First-principles data

Q: What does GGA-PBE give for RbNiFeAs2 in I-4m2?
A: The formation enthalpy is -0.34 eV/atom.